Computed values

We ran rev-vdW-DF2 on the band of the antisymmetric deformation of CH3 bonded to N (4 modes per cell) at the reacting site before the step O-Hf(C5H5)(NMe2)(OH)* + H2O → O-Hf(C5H5)(OH)2* + HNMe2 (earlier: HfCp(NMe2)3 binds at O-H and loses NMe2 as HNMe2, then H2O replaces the grafted group's NMe2 with OH, releasing HNMe2) on α-cristobalite SiO₂(101) with a single-silanol density of 4.9 nm⁻² (1.6 nm² cell) (remark: not checked against measurements) and found that its infrared intensity per cell for polarization perpendicular to the surface is 5.6 km/mol.